Computed values

compound, case, theory, remark, screening function Φ(R = 1.5 Å), screening function Φ(R = 1.6 Å), screening function Φ(R = 1.8 Å), screening function Φ(R = 2 Å)
isolated neutral S–Zr diatomic system, "lowest state found, φ defined by V(r) = (Z_1Z_2e²/4πε_0r)φ(r)", scalar-relativistic r2SCAN, not checked against measurements; r2SCAN's free Zr atom has a configuration that isn't the lowest in CCSD(T), 0.00158, 0.000673, -0.000524, -0.00115